Simulation summary

## Sn4Cu2Y3 (C2/m)
r²SCAN results
mean atoms-in-molecules (AIM) basin volume for Y: 17.4 Å3
mean atoms-in-molecules (AIM) basin volume for Cu: 19.0 Å3
mean atoms-in-molecules (AIM) basin volume for Sn: 30.8 Å3